Calculated properties

| Compound | Symmetry | System | Method | Remark | Theoretical band gap [eV] | lab value |
|---|---|---|---|---|---|---|
| PtZrHfS6 | P3m1 | on the lattice of HfTiPtS6 | HSE06+D3(BJ) | - | 1.11 | - |
| Y2TeS | P63/mmc | - | HSE03 | - | 0.00 | - |
| tungsten trisulfide (WS3) | Pm-3m | -0.5% uniaxial strain along [111] | r2SCAN | - | 0.00 | - |
| Ni4Pt3Co | Imm2 | +2% biaxial strain in the (100) plane | LDA | - | 0.00 | - |
| CrRuAs2 | Pmc21 | on the lattice of RuCrP2 | vdW-DF-C09 | - | 0.00 | - |
| CuAuBi2Te6 | Cm | +2.4% uniaxial strain along [001] | HSE06 | - | 0.45 | - |
| Au4TeSe5 | I4/m | - | HSE06 | - | 0.00 | - |
| HfMn2Cu3 | P4/mmm | - | HSE03 | doubtful: it relaxed to a cell whose proportions differ from the given one's by over 8% | 0.00 | - |
| Sc2HfZr3Zn6 | I4mm | +2% biaxial strain in the (001) plane, other dimensions held | HSE06 | - | 0.00 | - |
| ReRh3As4 | Pm | -2% biaxial strain in the (001) plane | HSEsol | - | 0.00 | - |
| molybdenum trioxide-II | P21/m | - | HSE06 | - | 3.19 | MoO3 (Pnma): band gap 2.9 eV |
| CrSnInCl6 | P3 | - | rVV10 | - | 1.49 | - |
| Al3CoTi4 | Cm | -0.5% biaxial strain in the (001) plane | r2SCAN | - | 0.00 | - |
| C4H12Br4FeAs | F-43m | at 2 GPa | rVV10 | - | 0.79 | - |
| Al2CrNb3B2 | P3m1 | - | HSE06 | - | 0.00 | - |
| SnSiP2 | I-42d | - | LAK | - | 0.00 | - |